Computed values

One Ar atom in amorphous TiO2 was studied in r²SCAN+rVV10 (remark: not checked against measurements; a learned potential made the glass), where its median lowest-site insertion energy E_ins (5 cells, free-gas reference, negative = bound) equals 1.04 eV and its median solution energy over 5 cells with zero-point correction (most favourable site in each, relative to the free gas, negative if bound) equals 1.07 eV.
Within HSE06, interstitial C in wurtzite AlN [P63mc] (net spin 0 μB at charge +2 and 1 μB at charge +1, in a metastable form at charge +2) (remark: one vibration describes it poorly; such values missed their lab check) is found to have a Huang–Rhys S of the final charge state +2 after a vertical transition at the geometry of charge state +1 of 15, a ħω_eff, charge state q = +2, along the +2/+1 configuration coordinate of 88 meV, a Huang–Rhys S of the final charge state +1 after a vertical transition at the geometry of charge state +2 of 16 and a ħω_eff, charge state q = +1, along the +2/+1 configuration coordinate of 94 meV.
*CH3C(CH2)NH → *CH3C(CH2)N + *H over Cu(111) was studied in RPBE//rev-vdW-DF2, where its intrinsic activation energy of the surface step, from the adsorbed reactant equals 1.81 eV.
Within B2GP-PLYP-D3(BJ)//ωB97X-D3(BJ), the reaction Si(CF3)F(g) + e⁻ → Si(CF3)(g) + F⁻(g) (remark: not checked against measurements) is found to have a minimum energy thermochemically required for the reaction at 0 K of 2.84 eV.
Within HSE06-D3(BJ)//r²SCAN+rVV10, H2 adsorbed on amorphous WO3 with 4.1 OH per nm² (a model of tungsten's native oxide), carrying the product of Mo(CO)6 → Mo(CO)5* + CO (surface cell area 1.46 nm²) (remark: not checked against measurements; one patch of a glass that a learned potential made; the precursor's own reaction is doubtful) is found to have a molecular E_ads, negative for exothermic adsorption of -0.14 eV.
An N atom (bonded to 3 H, and to Ir of the surface) of intact adsorbed NH3 on Ir(111), with a quarter layer of O in fcc hollows (2×2) (coverage 0.98 per nm²) was studied in r²SCAN ΔSCF on r²SCAN+rVV10 geometries, where its binding energy of the N 1s photoemission line (zero at the Fermi level, calibrated using one measured line) equals 400.20 eV.
Within PBE0-D3(BJ), the gas-phase reaction AlHMe2 → AlHMe + Me (remark: not checked against measurements) is found to have a DH_298 (bond dissociation enthalpy) of 331.8 kJ mol⁻¹ and a reaction entropy at 298 K and 1 bar of 149 J/(mol K).
Within PBE0-D3(BJ)//ωB97X-D3(BJ), the gas-phase dissociative ionization e⁻ + GeMe2F2 → GeMeF2⁺ + CH3 + 2 e⁻ (remark: not checked against measurements) is found to have a minimum energy thermochemically required for the reaction at 0 K of 11.69 eV.
Within PBEsol ΔSCF on r²SCAN+rVV10 geometries, a C atom (in C5H3F6O2; bonded to 3 F and C; one of 2 alike) of reacted hexafluoroacetylacetone (enol) (turned into C5H3F6O2 (with H from the slab, on Si)) on H/Si(100)-(2×1) (1 ML, one H per dimer atom) (adsorbed at a surface density of 0.85 × 10¹⁴ per cm²) (remark: not checked against measurements; other products may be lower) is found to have a C 1s XPS chemical shift vs. gas-phase Hhfac (reference C bound to 3 F and C, heavy-neighbor distances 1.34, 1.34, 1.34 and 1.52 Å) of -2.11 eV.
Within r2SCAN, interstitial H in amorphous InGaZnO4 (cooled at 3 K/ps) (charge -1, with H bonded to Zn at 1.81 Å, Zn at 1.97 Å, Ga at 2.03 Å, and 2.54 Å from the nearest O) (remark: a learned potential made the glass; this method's wavenumbers just missed their lab check) is found to have a highest harmonic vibrational frequency of H of 1195 cm^-1 and a Bader atomic charge of H of -0.50 e.
Within r2SCAN, a Ga atom (bonded to 5 O; 3.47 Å from the defect) at an O vacancy (charge +2; the missing O was bonded to 3 Ga; nearest metals Ga at 1.7 Å, Ga at 2.0 Å, Ga at 2.0 Å, Ga at 3.0 Å and Ga at 3.5 Å) in Ga2O3 in the amorphous phase (remark: such values missed their lab check; a learned potential made the glass; includes a lasting rearrangement of the glass) is found to have a NQCC C_Q for Ga-71 of -20.5 MHz and an asymmetry parameter η of the electric field gradient tensor of 0.70.
Within LAK on r²SCAN geometries, an In atom (bonded to 6 O; 2.69 Å from the defect) at an O vacancy (charge 0; the missing O was bonded to 2 In and 1 Ga; nearest metals In at 1.6 Å, In at 1.8 Å, In at 2.7 Å, Ga at 2.8 Å and Ga at 3.4 Å) in a-In–Ga–Zn–O with cation ratio In:Ga:Zn = 2:1:1 (remark: such values missed their lab check, which had only other elements; a learned potential made the glass) is found to have a ¹¹⁵In quadrupole coupling C_Q (eQV_zz/h) of -130 MHz.
WCl5 adsorbed on a full inhibitor layer of acetic acid (bound by AcOH + OH* → C2H3O2* + H2O; 5.4 per nm²), less one molecule per cell, on a-Al2O3 with an OH site density of 7.2 sites/nm² (1.11 nm² supercell, gas pressure 10 Pa) was studied in transition-state theory on r²SCAN+rVV10 (remark: not checked against measurements; one patch of a glass that a learned potential made; the reference layer relaxed to a lower form; the slab has a lower form; with estimated vibrations), where its common logarithm of the fraction of sites occupied by the intact molecule at equilibrium at 400 °C, disregarding reactions equals -3.1.
the S + Y system (two neutral atoms in free space) (lowest electronic state found, head-on collision, vs. center-of-mass energy) was studied in scalar-relativistic LDA (remark: not checked against measurements), where its r_min at 1 eV equals 1.679 Å, its r_min at 3 eV equals 1.631 Å, its r_min at 10 eV equals 1.507 Å, its r_min at 30 eV equals 1.305 Å, its r_min at 100 eV equals 1.035 Å and its r_min at 300 eV equals 0.778 Å.
gaseous RhBr was studied in ωB97M-V//PBE0-D3(BJ) (remark: spin-orbit coupling is treated only roughly), where its relative energy of the broken-symmetry singlet (triplet = 0) equals 26.7 kJ mol⁻¹.
Interstitial oxygen (O_i) in bixbyite indium(III) oxide (net magnetization 1 μB (q = +1), 0 μB (q = 0)) was studied in r2SCAN (remark: from an extrapolated curve; such values missed their lab check), where its reorganisation energy λ for q = +1, starting at the q = 0 equilibrium geometry equals 0.77 eV and its Huang–Rhys S of the final charge state +1 after a vertical transition at the geometry of charge state 0 equals 22.
The reaction [C6H13S]* + RuO4 → [C6H13S]ORuO3* at a full inhibitor layer of hexanethiol (bound by HexSH → C6H13S* + ½ H2; 5.7 per nm²) on bare Ru(0001) (1.57 nm² cell, gas at 10 Pa) was studied in transition-state theory on optB88-vdW//r²SCAN+rVV10 (remark: not checked against measurements; each molecule is taken to wait as the bound ion; from a constrained structure, not a true saddle; the adsorbed precursor is ionized, so this holds only at about one per cell; the top may be a constrained point on the way into the layer; with estimated vibrations), where its Arrhenius E_a of the reaction from the adsorbed state at 250 °C equals 0.97 eV and its log k (base 10, k in s⁻¹) for the surface reaction from the adsorbed state at 250 °C equals 2.7.
the N + Zr system (two neutral atoms in free space) (lowest electronic state found, unrestricted calculation) was studied in scalar-relativistic r²SCAN, where its mean-square total spin ⟨S²⟩ at a distance of 1 Å equals 0.75, its mean-square total spin ⟨S²⟩ at a distance of 1.1 Å equals 0.75, its mean-square total spin ⟨S²⟩ at a distance of 1.2 Å equals 0.75, its mean-square total spin ⟨S²⟩ at a distance of 1.3 Å equals 0.75, its mean-square total spin ⟨S²⟩ at a distance of 1.4 Å equals 0.75 and its mean-square total spin ⟨S²⟩ at a distance of 1.5 Å equals 0.75.
the fragmentation of gaseous VO(OH)⁺ to V(OH)⁺ and a neutral O atom was studied in ωB97M-V//ωB97X-D3(BJ) (remark: not checked against measurements; unsure, as CCSD(T) disagrees), where its E_diss at 0 K equals 4.88 eV.
titanium-doped Hf0.5Zr0.5O2 in the polar Pca2_1 phase, Ti on 25% of cation sites (0 GPa, one Hf12Zr12Ti8O64 quasirandom supercell, spatially uniform +P to −P switching, tetragonal pathway) was studied in LDA (remark: the same calculation in r2SCAN+rVV10 missed its lab check; the tetragonal structure is no minimum here, so the path may pass by others; real films switch at far lower fields), where its forward-switching intrinsic E_c, from the steepest gradient of the energy–polarization path equals 13.7 MV/cm and its theoretical intrinsic coercivity from the steepest slope of the polarization-reversal path, backward equals 10.1 MV/cm.
Within r²SCAN+rVV10, one H2O molecule in H-free a-SiO_xC_y with 9 at.% C (cell composition Si42C10O64) (single-cell bottleneck in a ring containing 9 silicon and 9 oxygen atoms, center-to-nearest-atom distance 2.36 Å in the pristine glass, closest approach 1.71 Å between H and O, evaluated at the transition state) (remark: the glass is a bond-switching model; for the intact gas, which may also react with the glass) is found to have a 7th highest harmonic vibrational wavenumber of the guest in the rigid glass of 270 cm^-1 and a 8th highest harmonic vibrational wavenumber of the guest in the rigid glass of 180 cm^-1.
Within LAK on r²SCAN geometries, an In atom (bonded to 6 O; 3.44 Å from the defect) at interstitial H (charge -1; as a hydroxyl; nearest metals In at 2.6 Å, Ga at 2.7 Å, In at 2.7 Å, In at 3.1 Å and Zn at 3.2 Å) in a-In–Ga–Zn–O with cation ratio In:Ga:Zn = 10:1:1 (remark: such values missed their lab check, which had only other elements; a learned potential made the glass; metals trap two of the electrons, and in HSE06 such forms are almost never as stable as charge +1; includes a lasting rearrangement of the glass) is found to have a ¹¹⁵In quadrupole coupling C_Q (eQV_zz/h) of 158 MHz.
Within transition-state theory on PBE0-D3(BJ), the gas-phase reaction InH2(NEt2) → InH + HNEt2 (remark: not checked against measurements) is found to have a lg(k∞/s⁻¹) at T = 200 °C of -7.0, a lg(k∞/s⁻¹) at T = 300 °C of -3.5 and a lg(k∞/s⁻¹) at T = 400 °C of -1.0.
the P42/mnm phase of SnO2 in which fluorine substitutes for 1.56% of the oxygen atoms (8.6×10²⁰ dopants per cm³) (periodic neutral impurities, r2SCAN lattice of the undoped host, spin-orbit coupling neglected) was studied in r2SCAN (remark: not checked against measurements), where its Ω_cell × rms electron–dopant matrix element M_kk′ for k and k′ 0.66 Å⁻¹ apart at 1.28 eV from the band edge equals 51 eV Å³.
RuO4 adsorbed on OH-terminated α-cristobalite SiO2(101) (single silanols, 4.9 OH/nm²) (surface cell area 1.63 nm²) was studied in r²SCAN+rVV10, where its adsorption-induced dipole moment per cell, positive if its positive end points away from the surface equals 0.06 e Å, its zero-point correction to the adsorption energy, ΔE_ZPE equals 0.02 eV and its molar entropy of adsorption (harmonic) at 250 °C and 1 bar equals -136 J/(mol K).
Hf(MeCp)2Me(OMe) adsorbed on TiN(111), with a full layer of O in the places of the next N (adsorbed without dissociation, 0.68/nm²) was studied in r²SCAN+rVV10 (remark: an idealized termination; a bond of the surface opens), where its E_def,surf equals 1.49 eV, its E(adsorbate in adsorbed geometry) − E(relaxed free adsorbate) equals 0.55 eV, its interaction energy of the strained adsorbate and surface in the distortion/interaction analysis equals -3.77 eV and its ΔE_c,nl on adsorption (nonlocal dispersion term) equals -0.65 eV.
One NO molecule in borophosphosilicate glass with a 3:2:14 molar ratio of boron to phosphorus to silicon (model composition Si28B6P4O75) was studied in transition-state theory on r²SCAN+rVV10 (remark: not checked against measurements; the glass is a bond-switching model; the search can miss sites where the gas takes an electron or reacts; uncertain by an order of magnitude or more; a real film may be far more permeable), where its log₁₀[P/(mol m⁻¹ s⁻¹ Pa⁻¹)] for the dilute gas at 25 °C, 5-cell median equals -24.0, its log₁₀[P/(mol m⁻¹ s⁻¹ Pa⁻¹)] for the dilute gas at 200 °C, 5-cell median equals -20.7, its log₁₀[P/(mol m⁻¹ s⁻¹ Pa⁻¹)] for the dilute gas at 400 °C, 5-cell median equals -19.0 and its log₁₀[P/(mol m⁻¹ s⁻¹ Pa⁻¹)] for the dilute gas at 900 °C, 5-cell median equals -17.1.
Within r²SCAN + T-matrix and Boltzmann transport, Ti on Si's site in 4H-SiC [P63mc] (4H polytype, quasi-cubic (k) Si site, neutral, averaged over directions) (remark: this method missed its lab check) is found to have a 300 K lattice thermal conductivity at a defect density of 1E17 cm-3 of 428 W/m-K, a κ_ph (T = 300 K, n_def = 1 × 10¹⁸ cm⁻³) of 421 W/m-K, a lattice heat conductivity for 1 × 10¹⁹ defects per cubic centimeter at 300 K of 373 W/m-K, a κ_ph (T = 300 K, N_def = 1 × 10²⁰ cm⁻³) of 239 W/m-K and a κ_lat(300 K) at a defect concentration of 1×10²¹ cm⁻³ of 109 W/m-K.
Within RPBE+D4, Cl at the Ir(111)/bilayer graphene coincidence interface (one solute atom per 0.83 nm², matched at 13:16 surface cells, rotated by 13.9°, graphene strained by -0.5% and -0.5%) (remark: not checked against measurements; an idealized interface, with no sites tried inside the graphene) is found to have a ΔE_seg for the most stable segregation site, bulk Ir substitutional reference (negative = attractive) of -4.47 eV.
Within scalar-relativistic ωB97M-V, the Nb + Re system (two neutral atoms in free space) (lowest electronic state found, head-on collision, vs. center-of-mass energy) (remark: not checked against measurements; lacks spin-orbit coupling, which matters here) is found to have a r_min at 1 eV of 1.670 Å, a r_min at 3 eV of 1.621 Å, a r_min at 10 eV of 1.512 Å, a r_min at 30 eV of 1.361 Å and a r_min at 100 eV of 1.149 Å.
gaseous SnH3(tBu)⁺ (doublet, cation of: (tert-butyl)trihydridotin) was studied in ωB97X-D3(BJ), where its zero-point vibrational energy (ZPVE) equals 3.824 eV.
The reaction In(NMe2)2* + F* + HNMe2(g) → In(NMe2)3* + HF(g) at a top In atom (originally bonded to 6 F) on InF3(01-12) facet (1.17 nm² supercell) was studied in r²SCAN+rVV10 (remark: not checked against measurements; a state may be metastable), where its ΔE_uptake of the ligand equals 0.98 eV.